Calculated properties

[r²SCAN] Ti substituting for Ni at the coincidence interface of NiAl(110) with Ta-terminated WC-type TaN(0001), 1 solute per 1.51 nm², 13:20 surface unit cell match, twist angle 16.1°, TaN strain 1.5% and -0.6% (remark: not checked against measurements; an idealized interface, with no sites tried inside the TaN; the host has moments that may be an artifact; the conductor would break within itself first): free-surface segregation energy E_seg^FS (solute on the TaN fracture surface, referenced to a substitutional site in bulk NiAl, negative if bound) = -1.26 eV